Ga2Ni2ScLa (space group P-3m1), (10-11) facet, terminated by Ni over Ga; DFT (r2SCAN); work function Φ: 3.67 eV
SrRhSb (space group P21/c), (001) surface, ending in Sb over Sr; r²SCAN+rVV10; work function Φ: 3.76 eV
Heusler AlNbCo2, (100) facet, terminated by 2 Co over NbAl; DFT (r2SCAN); work function Φ: 4.25 eV
L12 SnPt3, (100) facet, terminated by 2 Pt over PtSn; DFT (r2SCAN); work function Φ: 5.48 eV
Sn4Ag4Pr3 (space group Immm), (001) facet, terminated by PrSn2 over Pr; DFT (r2SCAN); work function Φ: 4.30 eV
CoFe14Ge (space group Cmmm), (111) facet, terminated by Fe7Co over Fe7Ge; DFT (r2SCAN); work function Φ: 4.88 eV
Mn2NiO6 (space group P-31m), (10-10) facet, terminated by MnO2 over NiO2; DFT (r2SCAN); work function Φ: 6.91 eV
AuEu2Ge3 (space group Fmmm), (010) facet, terminated by a half layer of Eu over AuGe3; DFT (r2SCAN); work function Φ: 2.24 eV
SnCu3O4 (space group Cm), (001) facet, terminated by a half layer of Cu over 2 O; DFT (r2SCAN); work function Φ: 5.32 eV
NiLa3Si3 (space group Imm2), (011) facet, terminated by La over La, Si and Si; DFT (r2SCAN); work function Φ: 2.60 eV
AlIr4Sc3 (space group Pmmm), (011) facet, terminated by a half layer of IrAl over ScIr; DFT (r2SCAN); work function Φ: 3.92 eV
TiZr4HfSi4 (space group P4/m), (110) facet, terminated by a half layer of Si over Zr2Si2; DFT (r2SCAN); work function Φ: 4.53 eV
C15 TaCo2 (space group Fd-3m), (110) surface, ending in half a plane of Co over TaCo; DFT (r2SCAN); work function Φ: 4.39 eV
ScGe3 (space group Cmcm), (010) facet, terminated by 2 Ge over Sc; DFT (r2SCAN); work function Φ: 5.01 eV
Ga3Ca5 (space group I4/mcm), (001) facet, terminated by 2 Ca over CaGa2; DFT (r2SCAN); work function Φ: 2.76 eV
orthorhombic distrontium germanide, (101) facet, terminated by Sr over SrGe; DFT (r2SCAN); work function Φ: 2.24 eV
GaPd2Sc (space group Fm-3m), (110) facet, terminated by GaPd2Sc over GaPd2Sc; DFT (r2SCAN); work function Φ: 4.03 eV
Al8Fe4Ca (space group I4/mmm), (110) facet, terminated by a half layer of CaFe2 over 2 Al; DFT (r2SCAN); work function Φ: 3.27 eV
γ-tin nitride, (100) facet, terminated by a half layer of Sn over 2 N; DFT (r2SCAN); work function Φ: 5.63 eV
Al2Nb3C (space group P4132), (100) facet, terminated by Nb over Al; DFT (r2SCAN); work function Φ: 3.90 eV
GaIrRuZr (space group F-43m), (100) facet, terminated by a half layer of RuIr over ZrGa; DFT (r2SCAN); work function Φ: 3.69 eV
Sc3AsTe (space group P21/m), (001) facet, terminated by Sc over Te; DFT (r2SCAN); work function Φ: 2.83 eV
Ti3La6O5Se9 (space group C2/m), (201) facet, terminated by a half layer of Se over Ti, 2 Se and TiSe; DFT (r2SCAN); work function Φ: 4.99 eV
CrLaAsO (space group P4/nmm), (001) facet, terminated by As over 2 Cr; DFT (r2SCAN); work function Φ: 5.14 eV